r2SCAN meta-GGA predicts that Mg3PbSe6Zn2 (space group Cm) has a ⟨ε∞⟩ of 6.340 and a n∞ (orientational average) of 2.518.
r2SCAN meta-GGA gives Br2Cl2Cs2I2Sn (space group Fmmm) a ⟨ε∞⟩ of 3.300 and a n∞ (orientational average) of 1.817.